Simulation summary

AlSiCN (space group No. 31)
functional: DD-r²SCANH
lowest direct band-to-band transition energy minus band gap in DD-r2SCANH: 0.78 eV

Sm2CuAs3O (space group Pnma)
functional: DFT (r2SCAN)
remark: 4f moments left out
total magnetic moment per atom: 0.00 Bohr magnetons per atom